Computed values

DFT (LDA) predicts that NaPVO4 (space group I-4) (remark: doubtful: it includes the strain energy of another functional's geometry) has an enthalpy of formation of -2.2 eV atom⁻¹. HSE06+D3(BJ) predicts that monoclinic TiSn$_2$Se$_6$ (space group C2/m) has a calculated energy gap of 0.5 eV. r2SCAN+D3(BJ)-ATM predicts that Sr2GeO4 (space group P21/m) (at 2 GPa) (remark: without LO-TO splitting) has a highest-frequency Γ mode without LO–TO splitting of 762 1/cm. DFT (PBEsol) predicts that rhombohedral LaYSeS (space group R3m) (remark: without LO-TO splitting) has a highest-frequency Γ mode without LO–TO splitting of 296 1/cm. r2SCAN+D4 gives tetragonal Li$_2$CaOSe (space group P4/mmm) a volume of 15 Å^3/atom. LAK gives ZnLaYAl (space group F-43m) a volume of 26 Å^3/atom. HISS gives monoclinic CsKPdI$_2$Cl$_2$ (space group P2/m) (remark: doubtful: the cell and its end members may not have kept one structure) a CsKPdCl$_4$–CsKPdI$_4$ mixing energy (Pmmm endmembers as reference) of 5.529 meV/atom. DFT (r2SCAN) predicts that La2Pd4Pt3AuAg2 (space group Pm) has a mass per unit volume of 12.59 g cm⁻³, a mean NN distance of 2.836 angstrom, a unit-cell edge length a of 5.408 angstrom, a unit-cell edge length b of 5.409 angstrom, a c lattice constant of 7.671 angstrom and a lattice parameter β (conventional cell) of 90.14 deg. MACE-MPA-0+D3(BJ) (machine-learned potential) predicts that MgAgAsO4 (space group Cmcm) has a K$_0$ of 106 GPa. r2SCAN+rVV10 predicts that tetragonal Ni$_5$AsTe$_2$ (space group I4/mmm) has a volume of 16 Å^3/atom. SOGGA predicts that tetragonal Rb$_2$CdCl$_2$Br$_2$ (space group I4/mmm) has a calculated lowest direct band-gap energy E$_{dir}$ of 3.072 eV. PET-OMat-S (machine-learned potential) predicts that tetragonal Al$_2$TeSe$_4$ (space group I4/m) (remark: without LO-TO splitting) has a highest-frequency Γ mode without LO–TO splitting of 401 1/cm. mBEEF gives monoclinic KIBr (space group C2/m) a volume of 45 Å^3/atom. SevenNet-l3i5 (machine-learned potential) predicts that alpha-Sr$_2$VO$_4$ (space group I4/mmm) has a frequency of the lowest Γ-point optical mode (negative values denote imaginary frequencies) of 99.56 1/cm. optB86b-vdW gives rhombohedral Al$_7$P$_2$AsSb$_4$ (space group R3m) (with the lattice vectors of Ga$_7$P$_2$AsSb$_4$) a calculated lowest direct band-gap energy E$_{dir}$ of 0.421 eV. DFT (r2SCAN) predicts that monoclinic BaZrAsPO$_8$ (space group Cm) (remark: without LO-TO splitting) has a highest-frequency Γ mode without LO–TO splitting of 1146 1/cm.